DFT results

r2SCAN meta-GGA run on CrWP8 [C2, No. 5] finished: density = 5.132 g/cm³, mean distance to the nearest neighbour = 2.230 Å, lattice constant a = 5.262 Å, lattice constant b = 10.95 Å, lattice constant c = 5.814 Å, β of the conventional cell = 110.9 °
HSE12 run on MgGa2Te4 [Fmm2] finished: calculated band gap = 1.6 eV
DFT (PBEsol) run on Co4CuAl3 [Pmmm, No. 47], at 1.5 GPa finished: volume = 11 Å³/atom
r2SCAN meta-GGA run on VNiPd [Pmmn, No. 59], on the lattice of NbNiPd finished: density of states within about 0.4 eV of the Fermi level = 0.987 states/eV per atom